Computed values

DFT-r2SCAN predicts that YSi3 in Cmcm has an yttrium 4d occupation number per atom of 2.3, an occupied Y 4d band center relative to the Fermi level of -2.58 eV, a silicon 3p occupation number per atom of 2.7 and an occupied Si 3p band center relative to the Fermi level of -3.24 eV. r²SCAN+rVV10 gives TlAgTcBr₆ in #149 a thallium 6s occupation number per atom of 1.9, a band center ε_6s − E_VBM of occupied Tl states of -4.01 eV, a thallium 6p occupation number per atom of 0.8, a silver 4d occupation number per atom of 9.9, a band center ε_4d − E_VBM of occupied Ag states of -2.20 eV and a technetium 4d occupation number per atom of 5.3. DFT-r2SCAN gives Co2CrGa in P4/mmm a cobalt 3d occupation number per atom of 7.9, an occupied Co 3d band center relative to the Fermi level of -2.00 eV, a chromium 3d occupation number per atom of 5.1, an occupied Cr 3d band center relative to the Fermi level of -2.08 eV, a gallium 4s occupation number per atom of 1.1 and an occupied Ga 4s band center relative to the Fermi level of -7.54 eV. r²SCAN+rVV10 predicts that C₂₄H₁₈Cl₄N₂O₈ in #2 has a nitrogen 2p occupation number per atom of 3.1, a band center ε_2p − E_VBM of occupied N states of -7.37 eV, a chlorine 3p occupation number per atom of 5.1 and a band center ε_3p − E_VBM of occupied Cl states of -3.97 eV. DFT-r2SCAN predicts that pentlandite-type Co₈RhS₈ has a cobalt 3d occupation number per atom of 7.9, an occupied Co 3d band center relative to the Fermi level of -2.13 eV, a rhodium 4d occupation number per atom of 8.0, an occupied Rh 4d band center relative to the Fermi level of -3.23 eV, a sulfur 3p occupation number per atom of 4.4 and an occupied S 3p band center relative to the Fermi level of -5.65 eV. DFT-r2SCAN predicts that Y₂Pd₅Ge₃ in #36 has an yttrium 4d occupation number per atom of 2.0, an occupied Y 4d band center relative to the Fermi level of -2.73 eV, a palladium 4d occupation number per atom of 9.3, an occupied Pd 4d band center relative to the Fermi level of -3.40 eV, a germanium 4s occupation number per atom of 1.4 and an occupied Ge 4s band center relative to the Fermi level of -9.12 eV. DFT-r2SCAN predicts that Cu₂Au₂Zn in #12 has a copper 3d occupation number per atom of 9.8, an occupied Cu 3d band center relative to the Fermi level of -2.71 eV, a gold 5d occupation number per atom of 9.8, an occupied Au 5d band center relative to the Fermi level of -5.05 eV, a zinc 3d occupation number per atom of 10 and an occupied Zn 3d band center relative to the Fermi level of -7.76 eV. DFT-r2SCAN gives ScCrRu₂C in #123 a scandium 3d occupation number per atom of 1.7, an occupied Sc 3d band center relative to the Fermi level of -2.10 eV, a chromium 3d occupation number per atom of 4.9, an occupied Cr 3d band center relative to the Fermi level of -2.22 eV, a ruthenium 4d occupation number per atom of 7.2 and an occupied Ru 4d band center relative to the Fermi level of -2.45 eV. DFT-r2SCAN predicts that MgNi₄P₃ in #123 has a nickel 3d occupation number per atom of 8.9, an occupied Ni 3d band center relative to the Fermi level of -2.59 eV, a phosphorus 3p occupation number per atom of 4.0 and an occupied P 3p band center relative to the Fermi level of -5.53 eV. r²SCAN+rVV10 predicts that Pt2CrS6 in C2/m has a platinum 5d occupation number per atom of 8.2, an occupied Pt 5d band center relative to the Fermi level of -4.09 eV, a chromium 3d occupation number per atom of 4.7, an occupied Cr 3d band center relative to the Fermi level of -1.97 eV, a sulfur 3p occupation number per atom of 4.4 and an occupied S 3p band center relative to the Fermi level of -3.10 eV. DFT-r2SCAN predicts that Nb₂Mn₃Ni in #166 has a niobium 4d occupation number per atom of 4.4, an occupied Nb 4d band center relative to the Fermi level of -2.02 eV, a manganese 3d occupation number per atom of 5.7, an occupied Mn 3d band center relative to the Fermi level of -2.84 eV, a nickel 3d occupation number per atom of 8.8 and an occupied Ni 3d band center relative to the Fermi level of -2.41 eV. r²SCAN+U gives NiWO(PO₄)₂ in #62 an oxygen 2p occupation number per atom of 5.0 and a band center ε_2p − E_VBM of occupied O states of -3.81 eV. r²SCAN+U gives DyFe₃(BO₃)₄ in #152 a dysprosium 5d occupation number per atom of 1.1, a band center ε_5d − E_VBM of occupied Dy states of -3.41 eV, an iron 3d occupation number per atom of 5.6, a band center ε_3d − E_VBM of occupied Fe states of -5.83 eV, a boron 2p occupation number per atom of 1.0 and a band center ε_2p − E_VBM of occupied B states of -4.80 eV. DFT-r2SCAN gives Mg₂AgGa₂ in #12 a silver 4d occupation number per atom of 9.8, an occupied Ag 4d band center relative to the Fermi level of -5.65 eV, a gallium 4s occupation number per atom of 1.4, an occupied Ga 4s band center relative to the Fermi level of -6.52 eV, a gallium 4p occupation number per atom of 3.0 and an occupied Ga 4p band center relative to the Fermi level of -3.03 eV. DFT-r2SCAN gives ZrRh₂Zn in #225 a zirconium 4d occupation number per atom of 3.0, an occupied Zr 4d band center relative to the Fermi level of -3.27 eV, a rhodium 4d occupation number per atom of 8.5, an occupied Rh 4d band center relative to the Fermi level of -3.00 eV, a zinc 3d occupation number per atom of 10 and an occupied Zn 3d band center relative to the Fermi level of -7.29 eV. DFT-r2SCAN gives YRhAgIn in #216 an yttrium 4d occupation number per atom of 2.1, an occupied Y 4d band center relative to the Fermi level of -2.59 eV, a rhodium 4d occupation number per atom of 8.5, an occupied Rh 4d band center relative to the Fermi level of -1.97 eV, a silver 4d occupation number per atom of 9.7 and an occupied Ag 4d band center relative to the Fermi level of -5.50 eV. DFT-r2SCAN gives Cu₄In₃Sn in #25 a tin 5s occupation number per atom of 1.6, an occupied Sn 5s band center relative to the Fermi level of -7.01 eV, a tin 5p occupation number per atom of 2.8 and an occupied Sn 5p band center relative to the Fermi level of -3.55 eV. DFT-r2SCAN predicts that NiRhZnIn in #216 has an indium 5s occupation number per atom of 1.2, an occupied In 5s band center relative to the Fermi level of -6.92 eV, an indium 5p occupation number per atom of 2.6 and an occupied In 5p band center relative to the Fermi level of -4.04 eV. DFT-r2SCAN predicts that La₃RhAl₃Si₂ in #189 has a lanthanum 5d occupation number per atom of 2.3, an occupied La 5d band center relative to the Fermi level of -2.46 eV, a lanthanum 4f occupation number per atom of 0.2, an occupied La 4f band center relative to the Fermi level of -1.86 eV, a rhodium 4d occupation number per atom of 8.3 and an occupied Rh 4d band center relative to the Fermi level of -2.67 eV. r²SCAN+rVV10 gives C₂₁H₁₄N₂O₃ in #4 a carbon 2p occupation number per atom of 2.7, a band center ε_2p − E_VBM of occupied C states of -5.31 eV, a hydrogen 1s occupation number per atom of 0.7, a band center ε_1s − E_VBM of occupied H states of -6.10 eV, an oxygen 2p occupation number per atom of 4.4 and a band center ε_2p − E_VBM of occupied O states of -4.65 eV. r²SCAN+rVV10 gives Ba₄Fe₂S₄I₅ in #87 a barium 5p occupation number per atom of 6.0, a band center ε_5p − E_VBM of occupied Ba states of -12.85 eV, an iron 3d occupation number per atom of 6.4, a band center ε_3d − E_VBM of occupied Fe states of -3.23 eV, a sulfur 3p occupation number per atom of 5.0 and a band center ε_3p − E_VBM of occupied S states of -2.69 eV. DFT-r2SCAN predicts that Dy₃Pt₂Ga₉ in #71 has a dysprosium 5d occupation number per atom of 2.2, an occupied Dy 5d band center relative to the Fermi level of -2.70 eV, a platinum 5d occupation number per atom of 8.9, an occupied Pt 5d band center relative to the Fermi level of -3.95 eV, a gallium 4s occupation number per atom of 1.0 and an occupied Ga 4s band center relative to the Fermi level of -7.09 eV. DFT-r2SCAN predicts that Fe2CoPt in P4/mmm has an iron 3d occupation number per atom of 6.6, an occupied Fe 3d band center relative to the Fermi level of -3.51 eV, a cobalt 3d occupation number per atom of 7.8, an occupied Co 3d band center relative to the Fermi level of -2.91 eV, a platinum 5d occupation number per atom of 9.1 and an occupied Pt 5d band center relative to the Fermi level of -3.95 eV. r²SCAN+rVV10 gives Tl₂BeCl₄ in #11 a thallium 6s occupation number per atom of 1.9, a band center ε_6s − E_VBM of occupied Tl states of -2.86 eV, a thallium 6p occupation number per atom of 0.7, a chlorine 3p occupation number per atom of 5.4 and a band center ε_3p − E_VBM of occupied Cl states of -2.02 eV. DFT-r2SCAN gives Au₆AlGe in #139 a gold 5d occupation number per atom of 9.7, an occupied Au 5d band center relative to the Fermi level of -4.63 eV, an aluminum 3p occupation number per atom of 2.3, an occupied Al 3p band center relative to the Fermi level of -4.45 eV, a germanium 4s occupation number per atom of 1.8 and an occupied Ge 4s band center relative to the Fermi level of -7.76 eV. r²SCAN+rVV10 gives CsSc₂Br₆ in #12 a cesium 5p occupation number per atom of 6.0, a band center ε_5p − E_VBM of occupied Cs states of -9.84 eV, a scandium 3d occupation number per atom of 1.7, a bromine 4p occupation number per atom of 5.5 and a band center ε_4p − E_VBM of occupied Br states of -4.52 eV. r²SCAN+rVV10 gives C₇H₁₄INaO₆ in #20 an iodine 5p occupation number per atom of 5.6 and a band center ε_5p − E_VBM of occupied I states of -0.37 eV. DFT-r2SCAN gives Y₇Au₂Se₂ in #44 an yttrium 4d occupation number per atom of 2.1, an occupied Y 4d band center relative to the Fermi level of -1.99 eV, a gold 5d occupation number per atom of 9.5, an occupied Au 5d band center relative to the Fermi level of -5.27 eV, a selenium 4p occupation number per atom of 4.7 and an occupied Se 4p band center relative to the Fermi level of -4.80 eV. DFT-r2SCAN gives La₂Pd₆AuB in #12 a lanthanum 5d occupation number per atom of 1.9, an occupied La 5d band center relative to the Fermi level of -2.83 eV, a lanthanum 4f occupation number per atom of 0.2, an occupied La 4f band center relative to the Fermi level of -2.50 eV, a palladium 4d occupation number per atom of 9.2 and an occupied Pd 4d band center relative to the Fermi level of -3.13 eV. DFT-r2SCAN gives Ba₆RhAgAu in #163 a barium 5p occupation number per atom of 6.0, an occupied Ba 5p band center relative to the Fermi level of -14.35 eV, a rhodium 4d occupation number per atom of 9.1, an occupied Rh 4d band center relative to the Fermi level of -1.85 eV, a silver 4d occupation number per atom of 9.9 and an occupied Ag 4d band center relative to the Fermi level of -4.97 eV. DFT-r2SCAN gives LiNb₂O₄ in #58 a niobium 4d occupation number per atom of 3.1, an occupied Nb 4d band center relative to the Fermi level of -3.56 eV, an oxygen 2p occupation number per atom of 4.9 and an occupied O 2p band center relative to the Fermi level of -4.67 eV. r²SCAN+U predicts that Ce4WO10 in I4/m has a cerium 5d occupation number per atom of 1.3, a band center ε_5d − E_VBM of occupied Ce states of -3.86 eV, a cerium 4f occupation number per atom of 0.8, a band center ε_4f − E_VBM of occupied Ce states of -2.17 eV, a tungsten 5d occupation number per atom of 3.5 and a band center ε_5d − E_VBM of occupied W states of -3.03 eV.